Sc4S (space group R-3m) (at 1 GPa) was studied in r2SCAN+D3(BJ), where its cell volume per atom equals 22.0 A^3/atom.
LaPtBiO6 (space group P312) was studied in DFT (PBEsol), where its cell volume per atom equals 14.5 A^3/atom.
Bi2ScAlO6 (space group R3) was studied in MACE-MPA-0 (machine-learned potential), where its cell volume per atom equals 12.9 A^3/atom.
Within DFT-LDA, MgC2 (magnesium acetylide) (space group P4_2/mnm) (biaxial ε∥ = -0.5%, (001) plane) is found to have a cell volume per atom of 12.1 A^3/atom.
ZnCd3Te4 (space group I-42m) was studied in PET-OMAD-S (machine-learned potential), where its cell volume per atom equals 32.6 A^3/atom.
Within PET-OMAD-S+D3(BJ) (machine-learned potential), NaY2AgSe4 (space group P2/m) is found to have a cell volume per atom of 22.8 A^3/atom.
KVCl6 (space group F-43m) was studied in HSE06 hybrid DFT, where its cell volume per atom equals 30.2 A^3/atom.
Within r2SCAN meta-GGA, Li2RaGeSe4 (space group I-42m) (biaxial ε∥ = +0.8%, (001) plane) is found to have a cell volume per atom of 27.1 A^3/atom.
In2AlGaTe4 (space group P1) was studied in PET-OMAD-S (machine-learned potential), where its cell volume per atom equals 29.5 A^3/atom.
Within PET-MAD-S 1.6+D3(BJ) (machine-learned potential), Hg3ZnTe4 (space group Pm) is found to have a cell volume per atom of 33.0 A^3/atom.
Within DFT (PBEsol), InAl2P2Sb (space group Cm) (under uniaxial strain of +2.4% in the [100] direction) is found to have a cell volume per atom of 24.9 A^3/atom.
Within r2SCAN meta-GGA, K2ZnSnTe4 (space group I-42m) is found to have a cell volume per atom of 33.8 A^3/atom.
Within r2SCAN meta-GGA, In4As3Bi (space group Amm2) is found to have a cell volume per atom of 30.8 A^3/atom.
Within HSE06 hybrid DFT, BaPt2Au3 (space group Cmmm) is found to have a cell volume per atom of 21.0 A^3/atom.
SrNiAuZn2 (space group Cmcm) was studied in MACE-MPA-0 (machine-learned potential), where its cell volume per atom equals 20.1 A^3/atom.
Zn5S4Te (space group Imm2) was studied in PET-OMAD-S+D3(BJ) (machine-learned potential), where its cell volume per atom equals 20.1 A^3/atom.
Ta5Mn (space group P4/mmm) was studied in HSE06 hybrid DFT, where its cell volume per atom equals 16.9 A^3/atom.
AlIn3Sn2S2 (space group C2) was studied in HSE06 hybrid DFT, where its cell volume per atom equals 29.4 A^3/atom.
HfSSe (space group P3m1) (at 2 GPa) was studied in PET-OMat-S+D3(BJ) (machine-learned potential), where its cell volume per atom equals 21.8 A^3/atom.
MoGaB4 (space group P6/mmm) was studied in DFT (PBEsol), where its cell volume per atom equals 9.4 A^3/atom.
Within OFR2, ScAlF6 (space group R-3) is found to have a cell volume per atom of 12.6 A^3/atom.
Within optB88-vdW, Hf3TaCN3 (space group Pmm2) is found to have a cell volume per atom of 11.6 A^3/atom.
Ta2CrMnCo2 (space group C2/m) was studied in DFT (PBEsol), where its cell volume per atom equals 12.6 A^3/atom.
Within r2SCAN meta-GGA, Na4GaI5 (space group C2/m) is found to have a cell volume per atom of 34.3 A^3/atom.